Simulation summary

PET-MAD-S 1.6 (machine-learned potential) run on YNbSi (I4/mmm) finished: volume = 20.7 Å^3/atom
HSE12s run on rhombohedral ZnCr2GeO6 (R3, #146) finished: calculated largest Eg near the Fermi energy = 5.315 eV, calculated ε(lowest unoccupied) − ε(highest occupied) = 5.315 eV, maximum local spin moment = 2.670 μB
LDA run on tetragonal LaPdSi (I4_1md, #109) (remark: doubtful: it includes the strain energy of another functional's geometry) finished: E_f = -0.92 eV per atom
r²SCAN run on tetragonal Zr2Ti5N7 (I4/mmm, #139), W_Ti (site 3 of 3), doped with 10% tungsten finished: lattice parameter a = 3.093 Å, c = 30.34 Å, ⟨dNN⟩ (dopant site, 6-fold coordination) = 2.169 Å, relative variation of the volume per atom = 0.299 %
MACE-MPA-0 (machine-learned potential) run on tetragonal AgBi3Te4 (I4/mmm, #139) finished: volume = 32.7 Å^3/atom
HSE06 run on (001)-oriented monoclinic Li2TeS3 surface (P2_1/c, #14), t_film = 7.7 Å finished: EA = 4.08 eV
r²SCAN run on La3Pt2Cu4 (C2/m), (001) surface, 8.0 Å film finished: E_vac − EF = 3.15 eV
PBEsol+DMFT run on FeGe2 (I4/mcm) finished: highest long-lived on-site d-electron moment in the paramagnetic (PM) phase = 0.784 μB, largest instantaneous d-shell moment m_inst = 1.823 μB
PBEsol run on monoclinic Cs4RhO4 (C2/m, #12) finished: isotropic shear modulus μ (Hill approximation) = 11.74 GPa, polycrystalline Young's modulus (Hill) = 30.58 GPa, maximum local spin moment = 1.351 μB, polycrystalline Poisson's ratio ν (Hill average) = 0.303, longitudinal acoustic velocity (polycrystalline average) = 2.762 km s⁻¹, S-wave velocity of the polycrystalline material = 1.469 km s⁻¹
HSE06 run on Sc5InN6 (Pmmm), neutral N interstitial, 48-atom cell finished: calculated largest Eg near the Fermi energy = 1.262 eV, calculated ε(lowest unoccupied) − ε(highest occupied) = 1.262 eV, total spin magnetic moment of the cell = 1 μB, maximum local spin moment = 0.204 μB
HSE06 run on triclinic SrPt2In2 (P-1, #2), Ga_In (4-fold site), site fraction 1/12 finished: mean density of states in a window of roughly ±0.4 eV centred on EF = 0.396 states/eV per atom
PBE0-1/3 run on RbCl3 (P-1), Se substituting for Cl (site 2 of 3), 1 in 18 finished: calculated largest Eg near the Fermi energy = 3.222 eV, calculated ε(lowest unoccupied) − ε(highest occupied) = 3.222 eV, total spin magnetic moment of the cell = 1 μB, maximum local spin moment = 0.491 μB
HSE06 run on cubic AuNi5Se8 (F-43m, #216) finished: mean density of states in a window of roughly ±0.4 eV centred on EF = 0.445 states/eV per atom
EAM (force field) run on rhombohedral CoPt2Cu (R3m, #160) finished: volume = 13.2 Å^3/atom
MS-B86bl run on rhombohedral Fe2O3 (R-3c, #167) finished: mean density of states in a window of roughly ±0.4 eV centred on EF = 0.285 states/eV per atom, spin polarisation near the Fermi level = -97.41 %, maximum local spin moment = 0.955 μB; vs experiment: Fe2O3 (α, R-3c): ordered moment = 4.9 μB (for Fe)
PBEsol run on rhombohedral La2FeSnO6 (R-3, #148), Zr_La, site fraction 1/6 (remark: not the ground state; doubtful: the cell isn't fully relaxed) finished: substitutional energy = 0.67 eV